DFT results

Within r2SCAN+rVV10, CdGeSe3 in C222 is found to have a formation enthalpy of -0.45 eV/atom.